Computed values

InSbV₂O₈ (P2); DFT (r2SCAN); lowest optical phonon frequency at Γ (imaginary shown as negative) 10.25 cm^-1
NiZrGe (P6̄2m); MACE-MPA-0 (machine-learned potential); lowest optical phonon frequency at Γ (imaginary shown as negative) 101.2 cm^-1
ZnIrNbMg (F4̄3m); DFT (r2SCAN); lowest optical phonon frequency at Γ (imaginary shown as negative) 113.1 cm^-1
CuMoVTa (F4̄3m); DFT (PBEsol); lowest optical phonon frequency at Γ (imaginary shown as negative) 150.8 cm^-1
Ti₂S₃Te (P3m1); HSE06+D3(BJ); lowest optical phonon frequency at Γ (imaginary shown as negative) 43.92 cm^-1
InCu₂BS₄ (I4̄); DFT (PBEsol); lowest optical phonon frequency at Γ (imaginary shown as negative) 75.90 cm^-1; mean phonon thermal conductivity κph at a temperature of 300 K 4.865 W m⁻¹ K⁻¹; basal-plane (⊥ c) lattice thermal conductivity at T = 300 K 4.867 W m⁻¹ K⁻¹; phonon thermal conductivity along the c-axis at 300 K 4.863 W m⁻¹ K⁻¹; average lattice thermal conductivity of the isotopically pure crystal at 300 K 4.907 W m⁻¹ K⁻¹
Cd₂ZnC₃N₆ (C2/m); DFT (PBEsol); lowest optical phonon frequency at Γ (imaginary shown as negative) 85.52 cm^-1; average high-frequency dielectric constant 4.764; orientationally averaged refractive index in the long-wavelength limit 2.183
Sc₂SbAs (R3̄m); DFT-LDA; lowest optical phonon frequency at Γ (imaginary shown as negative) 146.1 cm^-1
Ni5Cu (P4/mmm); DFT (PBEsol); lowest optical phonon frequency at Γ (imaginary shown as negative) 110.5 cm^-1
NiPt (R3̄m); MEAM (force field); lowest optical phonon frequency at Γ (imaginary shown as negative) 137.9 cm^-1
GeSi₈C (R3m), under 8 GPa; MACE-MPA-0 (machine-learned potential); lowest optical phonon frequency at Γ (imaginary shown as negative) 60.25 cm^-1
MgHgZnSe3 (P3m1), -3% biaxial strain in the (11-20) plane; hybrid DFT (HSE06); lowest optical phonon frequency at Γ (imaginary shown as negative) 28.49 cm^-1